Calculated properties

Task: estimate the HSE06 result for O_i in β-silicon nitride (charge -1, spin 1/2, about Cs symmetry, nucleus: N with 3 Si at 1.70 to 1.77 Å, 2.52 Å from the atom with the most spin, mean of 2 alike) (remark: this charge is never the stable one).
Answer: isotropic ¹⁴N hyperfine coupling a -1.35 MHz, axial ¹⁴N hyperfine coupling b (A∥ = a + 2b) 0.30 MHz, quadrupole coupling eQVzz/h of ¹⁴N -2.57 MHz, field-gradient asymmetry η 0.12 and net spin on the atom (in its Voronoi cell) -0.001 electrons